Simulation summary

| compound | symmetry | system | theory | remark | result | expt. |
|---|---|---|---|---|---|---|
| AlBi4Ga3 | R3m | - | DFT-PBEsol | - | ρ 6.994 g/cm3; ⟨dNN⟩ 2.742 Å; cell length a 4.484 Å; unit-cell edge length c 43.86 Å; average of the 4 shortest interatomic distances from the Bi site 2.744 Å | - |
| BiTe3 | R3m | - | PBE+D4 | - | formation energy from the elements 0.02 eV/atom | - |
| WMoIrPt | Pmm2 | +2% uniaxial strain along [001] | revPBE | - | calculated band gap 0.00 eV | - |
| cinnabar-type HgSe | - | - | PBE+D3(BJ) | doubtful | calculated band gap 0.64 eV | HgSe (F-43m): band gap = 0.0 eV (zero-gap material) |
| PtPdNi2Ge4 | Pm | +2.25% biaxial strain in the (001) plane | MACE-MPA-0 (machine-learned potential) | - | atomic volume 15.5 Å³/atom | - |
| S2Te2VW | P-6m2 | in the unit cell of WMoS2Te2 | rev-vdW-DF2 | - | ⟨dNN⟩ 2.563 Å; average of the 6 shortest interatomic distances from the V site 2.670 Å | - |
| AlN2Sc | P3m1 | in the unit cell of GaAlN2 | PET-MAD-S 1.6 (machine-learned potential) | - | lowest Γ-point phonon frequency excluding acoustic modes (imaginary reported as negative) 73.43 cm⁻¹ | - |
| LuO7Si2Y | C2 | - | DFT-PBEsol | - | calculated min. direct gap 4.712 eV | - |
| Al | R-3m | - | WC | - | calculated band gap 0.00 eV | Al (Fm-3m): band gap = 0 eV (a metal, no gap) |
| AsInIr | F-43m | - | DFT (r2SCAN) | - | cell length a 6.188 Å; ρ 10.71 g/cm3; ⟨dNN⟩ 2.679 Å | - |
| Ge3O8Si | C2/m | - | HSE06@PBE | - | calculated band gap 4.29 eV | - |
| GeO8Ti3 | P312 | uniaxial strain ∥ [0001]: -3% | DFT-PBEsol | - | cell length a 5.860 Å; unit-cell edge length c 18.48 Å; ρ 2.080 g/cm3; ⟨dNN⟩ 1.769 Å; shortest bond length from Ge to its first coordination sphere 1.731 Å; longest Ge–X distance (X = first-shell neighbor) 1.742 Å | - |
| Sc4In2AlN7 | R3m | -0.75% uniaxial strain along [0001] | DFT-PBE | - | average Poisson strain 0.140 % | - |
| Hf3S2Se8V2 | P3m1 | - | PBE+D3(BJ) | - | average DOS within approximately ±0.4 eV of the Fermi level 0.398 states/eV per atom; spin polarization near EF 61.52 %; highest spin moment of any atom 1.249 μ_B | - |
| B2NP | Amm2 | external pressure of 3 GPa | GFN1-xTB (tight binding) | - | calculated band gap 0.63 eV | - |
| rock salt CV | - | +0.8% biaxial strain parallel to (001) | PET-MAD-S 1.6 (machine-learned potential) | - | energy difference ΔE with respect to the unstrained lattice 2.086 meV/atom; average in-plane stress (tensile positive) 4.661 GPa | - |
| Sn3Si7 | R3m | - | GFN1-xTB (tight binding) | - | lowest Γ-point phonon frequency excluding acoustic modes (imaginary reported as negative) 30.30 cm⁻¹ | - |
| 6H-CSi | - | +1% biaxial strain parallel to (10-10) | HSE06@PBE | - | calculated min. direct gap 4.124 eV | unstrained CSi (3C, F-43m): smallest direct gap = 6.0 eV (298 K) |
| O6PbSnTi2 | P4/mmm | - | DFT-PBE | without LO-TO splitting | top zone-centre optical mode 678 cm⁻¹ | - |
| Ca2CoFO3 | Cmme | - | PBE+U | - | highest spin moment of any atom 2.920 μ_B | - |
| C8GeSi7 | P3m1 | - | PET-OMat-S (machine-learned potential) | - | Hill shear modulus 178.5 GPa; aggregate Young's modulus Y (VRH) 415.1 GPa; elastic tensor component C11 467.2 GPa; elastic tensor component C12 98.73 GPa; elastic tensor component C13 48.90 GPa; elastic tensor component C33 519.0 GPa | - |
| anatase-type O2Sn | I41/amd | -1.2% biaxial strain parallel to (001) | DFT-PBEsol | - | calculated min. direct gap 1.905 eV | unstrained O2Sn (P42/mnm): band gap = 3.54 eV |
| BiI6Sb | - | 2D slab, uniaxial Δa/a0 = -2%, with a the shortest lattice vector | DFT (LDA) | doubtful | direction-averaged hole mass mh (harmonic mean) 1.176 m_e | - |
| Fe4LaP12 | Im-3 | +2.25% biaxial (001) strain at constant perpendicular cell length | r²SCAN+rVV10 | - | average in-plane stress (tensile positive) 8.512 GPa | - |
| Ga3N6Sc2Y | P3m1 | external pressure of 6 GPa | DFT-PBEsol | - | change in cell volume -2.713 % | - |
| zinc blende CdS | - | +1.5% biaxial strain parallel to (111) | DFT-PBEsol | doubtful | ε(0) 10.2 | unstrained CdS (hexagonal, P63mc): static permittivity = 8.9 (single crystal) |
| Ni3WO6 | R3 | - | PET-OMat-S (machine-learned potential) | - | lowest Γ-point phonon frequency excluding acoustic modes (imaginary reported as negative) 141.5 cm⁻¹ | - |
| Ga2NP | R3m | in the unit cell of Al2NP | optB88-vdW | - | average DOS within approximately ±0.2 eV of the Fermi level 0.074 states/eV per atom | - |
| PbSi2C3 | Imm2 | +2.4% uniaxial strain along [010] | WC | - | electron band mass 0.28 m_e | - |
| InGa3Se4 | P3m1 | - | PBE+D3(BJ) | - | electron band mass 0.09 m_e | - |
| cubic PbZrO3 | Pm-3m | - | AM05 | - | formation energy from the elements -2.48 eV/atom | - |
| Mg2O5Zn3 | Cm | +1.2% biaxial strain parallel to (001) | DFT (r2SCAN) | doubtful | direction-averaged hole mass mh (harmonic mean) 0.891 m_e | - |